| crystal | case | method | distance from In to Ge (the 4 nearest Ge) [Å] | stretching force constant between In and Ge (the 4 nearest Ge) [eV/Å²] |
|---|---|---|---|---|
| zincblende GeSi | In on the Si site, ordered host, defect in charge state -1 | DFT-PBEsol | 2.54 | 7.4 |